Calculated properties

Task: estimate the transition-state theory on HSE06-D3(BJ)//r²SCAN+rVV10 result for the reaction Cl* + H* → HCl(g) (recombinative desorption) at neighbouring atoms of two dimers in one row (Ge-Cl and Ge-H) on Ge-terminated Si(001)-(2×1), clean apart from the reaction site, with Ge as the top atomic layer (lateral cell area of 2.36 nm²) (remark: r2SCAN+rVV10 missed its lab check on barriers; the products lie above the transition state).
Answer: lg(k/s⁻¹) at 400 °C 3.5, lg(k/s⁻¹) at 600 °C 5.7, lg(k/s⁻¹) at 800 °C 7.0 and lg(k/s⁻¹) at 1000 °C 8.0